Calculated properties

Q: What does HSE06 give for Nb2Ag (P4/nmm, #129)?
A: The bulk modulus B is 159 GPa.